DFT results

formula; symmetry; experiment; functional; formation energy [eV atom⁻¹]
AgAlCu; No. 11; -; r²SCAN; -0.08
CuZn2; No. 63; CuZn2 (phase not stated): formation enthalpy = -10.4 kcal/mol (298 K); r²SCAN; -0.09
V; No. 70; -; r²SCAN; 0.10
Ba2GeSnTe5; No. 36; -; r2SCAN+rVV10; -1.03